HSE03 run on Cu3 Ni1 Si2 Sr2 (11-20) surface (P3m1), 10.2-Å-thick slab (remark: doubtful: it includes the strain energy of another functional's geometry) finished: surface energy = 1.1 J m⁻²
DFT-PBEsol run on Mg1 Pt2 Sr1 Ti1 (100) surface (I-4m2), 8.5-Å-thick slab finished: surface energy = 1.2 J m⁻²
DFT-PBEsol run on Co2 Ga1 Ir1 (110) surface (F-43m), 4.1-Å-thick slab finished: surface energy = 2.0 J m⁻²
PET-MAD-S 1.6 (machine-learned potential) run on In1 Ti4 (010) surface (Immm), 3.9-Å-thick slab finished: surface energy = 1.8 J m⁻²
vdW-DF2 run on Ag1 Au1 Ca6 (100) surface (I4/mmm), 13.0-Å-thick slab (remark: doubtful: it includes the strain energy of another functional's geometry) finished: surface energy = 0.5 J m⁻²
DFT (r2SCAN) run on Ru4 Sc1 Sn6 (100) surface (I-42m), 10.2-Å-thick slab finished: surface energy = 1.6 J m⁻²
DFT (r2SCAN) run on Ti2In2N (R-3m), (11-20) surface, 7.8 Å film finished: surface energy = 1.4 J m⁻²
DFT-PBEsol run on C2 Nb3 (0001) surface (R-3c), 7.5-Å-thick slab finished: surface energy = 3.6 J m⁻²
hybrid DFT (HSE06) run on ScTi3 (Pmmn), (001) surface, 10.4 Å film (remark: doubtful: it includes the strain energy of another functional's geometry) finished: surface energy = 1.8 J m⁻²
MACE-MPA-0 (machine-learned potential) run on ScAsTe (Pnma), (010) surface, 5.8 Å film finished: surface energy = 0.8 J m⁻²
DFT-PBEsol run on Ag2 Cu3 In1 (010) surface (Cm), 6.1-Å-thick slab finished: surface energy = 1.1 J m⁻²
PET-OMAD-S (machine-learned potential) run on Cd1 Mg2 Te5 Zn2 (100) surface (I-4m2), 8.9-Å-thick slab finished: surface energy = 0.3 J m⁻²
GAM run on Al3 Co2 Fe1 (110) surface (P4/mmm), 6.0-Å-thick slab (remark: doubtful: it includes the strain energy of another functional's geometry) finished: surface energy = 2.6 J m⁻²
DFT (r2SCAN) run on MgZnSe2 (I-42d), (110) surface, 6.2 Å film finished: surface energy = 0.5 J m⁻²
HISS run on Li3 Ni2 O6 Sb1 (010) surface (C2/m), 4.5-Å-thick slab (remark: doubtful: it includes the strain energy of another functional's geometry) finished: surface energy = 1.4 J m⁻²
DFT (LDA) run on Ge1 Ni1 Si1 Ti1 (100) surface (Pmn21), 5.8-Å-thick slab (remark: doubtful: it includes the strain energy of another functional's geometry) finished: surface energy = 1.6 J m⁻²
DFT (LDA) run on Ga2 P1 Sb1 (11-20) surface (P3m1), 6.1-Å-thick slab (remark: doubtful: it includes the strain energy of another functional's geometry) finished: surface energy = 0.6 J m⁻²
r²SCAN+SOC run on Os1 Sb1 Te1 (001) surface (P21/c), 9.2-Å-thick slab (remark: doubtful: it includes the strain energy of another functional's geometry) finished: surface energy = 1.1 J m⁻²
r²SCAN+D3(BJ)-ATM run on As1 In5 Sb4 (010) surface (Cm), 4.6-Å-thick slab (remark: doubtful: it includes the strain energy of another functional's geometry) finished: surface energy = 0.5 J m⁻²
hybrid DFT (HSE06) run on Al1 Au1 S2 (110) surface (P2/c), 12.6-Å-thick slab finished: surface energy = 0.6 J m⁻²
rigid-ion Morse (force field) run on Mg1 O2 Zn1 (100) surface (P4/nmm), 9.0-Å-thick slab finished: surface energy = 2.0 J m⁻²
DFT (LDA) run on S4 Sn1 Zr1 (110) surface (Imma), 5.1-Å-thick slab (remark: doubtful: it includes the strain energy of another functional's geometry) finished: surface energy = 0.5 J m⁻²
DFT (LDA) run on Pd1 Pt5 (110) surface (P4/mmm), 5.9-Å-thick slab (remark: doubtful: it includes the strain energy of another functional's geometry) finished: surface energy = 2.6 J m⁻²
EAM (force field) run on Pd3 Pt4 (010) surface (Immm), 7.8-Å-thick slab finished: surface energy = 2.0 J m⁻²